Calculated properties

We ran r2SCAN+rVV10 on ZrCl₄ on the fully Ge–H terminated Ge(110) surface (molecular adsorption, coverage 0.74 nm⁻²) and found that its shortest nonbonded distance from adsorbate Zr to surface H is 2.78 Å and its largest change in Zr-Cl bond length on adsorption is 0.011 Å.